Simulation summary

1. xenon in Im-3m, no. 229: rev-vdW-DF2 total energy relative to the hexagonal close-packed (A3) phase 7.77 meV atom⁻¹
2. krypton in R-3m, no. 166: MS1 (remark: doubtful: it includes the strain energy of another functional's geometry) total energy relative to the hexagonal close-packed (A3) phase -0.02 meV atom⁻¹